Computed values

compound & system & method & remark & net s spin on the atom (in its PAW sphere) [electrons] & net p spin on the atom (in its PAW sphere) [electrons] \\
\hline
low-density amorphous InGaZnO₄ (4.75 g/cm³) & O atom (neighbours In at 2.06 Å (which has 3 O), Ga at 2.12 Å (5 O), In at 2.15 Å (6 O), In at 2.34 Å (5 O); 3.04 Å from the defect) at an O vacancy (charge +1; the missing O was bonded to 1 In, 1 Ga and 1 Zn; nearest metals In at 1.8 Å, Zn at 2.0 Å, Ga at 2.8 Å, In at 3.6 Å and Zn at 4.0 Å) & HSE06 on r2SCAN geometries & a learned potential made the glass; this form is never the stable one in HSE06 & 0.004 & 0.065 \\